formula  symmetry  system  functional  remark  calculated band gap [eV]
Ni3Cu7  C2/m  (100) surface, 12.4 Å film  LDA  -  0.0
HfSn2GeO8  Cmmm, no. 65  (0 1 0) slab, 10.0 Å thick  HSE06  -  3.1
VHf2Se4S2  C2/m, no. 12  -  HSE06  doubtful  0.3
TaPtSe2Te2  Pm  -  r2SCAN+D3(BJ)  -  0.0
Cs2SrSn2Se4  C2/m, no. 12  (0 1 0) slab, 6.3 Å thick  PBEsol  doubtful: the cells may differ in a second way, such as a distortion that only some of them made, so their differences needn't come from the stated change  1.6
In4GaP2As3  C2, no. 5  (1 0 0) slab, 14.0 Å thick  HSE06  -  1.4
Mg5Ga2  C2/c, no. 15  (0 0 1) slab, 6.8 Å thick  r2SCAN  -  0.0
NiTi2O5  Cmcm, no. 63  (0 0 1) slab, 9.8 Å thick  r2SCAN+rVV10  -  1.8
Hf2PdSi2  C2/m, no. 12  (1 0 0) slab, 17.9 Å thick  HSE06  -  0.0
Rh5Ge3  -  (100) film, about 14 Å thick, with Pt for the outermost Rh  PBEsol  -  0.0
Ti2Ni  I4/mcm, no. 140  (1 0 1) slab, 13.2 Å thick  HSEsol  -  0.0
CdZnPbGeAs4  I-4, no. 82  -  r2SCAN  -  0.0
Ca6IrAg5  Cmmm  -  N12  -  0.0
KH2N  P21212, no. 18  -  HSE12s  -  4.0
Hg2ZnSe3  P3m1, no. 156  (11-20) slab, 6.3 Å thick  HSE06  -  1.8
Sr4In2Ga  R-3m, no. 166  (10-11) slab, 14.3 Å thick  HSEsol  -  0.0
SrMgZnCuSi2  C2/m  -  HSE06  -  0.0
MgC2  P42/mnm, no. 136  -  HISS  -  4.3
Mo4S2Te3Se3  Pm, no. 6  -  rVV10  -  0.5
MgCu3Zn2  P63/mmc, no. 194  -  HSE03  -  0.0
Pd8InGa2  Immm, no. 71  (0 0 1) slab, 18.2 Å thick  r2SCAN+SOC  -  0.0
SrYO  C2/m, no. 12  (1 1 0) slab, 7.8 Å thick  HSE06  -  0.0
Cd2ZnWO6  P21/c, no. 14  (0 1 0) slab, 8.2 Å thick  r2SCAN  -  2.4
K2NaCrH6  Fm-3m, no. 225  (1 1 0) slab, 11.4 Å thick  HSE06  -  3.9